Simulation summary

Calculations on the (010) surface of Ni$_{5}$As$_{2}$ (Ibam, no. 72) (11.2 Å thick film) with r²SCAN yield a WF of 4.6 eV.

With r²SCAN+SOC, we obtain for a neutral Bi interstitial in Mg4Bi3 (I-43d) (28-atom cell) a density of states within about 0.4 eV of the Fermi energy of 0.274 states/eV per atom.

Calculations on Nb$_{2}$Ti$_{2}$C$_{3}$N (R$\bar{3}$m, no. 166) with HISS yield a calculated bandgap energy of 0.0 eV.

With PBEsol, we obtain for a Ni$_{\mathrm{Mg}}^{0}$ center in Ni$_{3}$Mg$_{2}$B (R$\bar{3}$m, no. 166) (24-atom simulation cell, with respect to the elemental phases) a defect formation enthalpy ΔH$_{f}$ of 0.7 eV.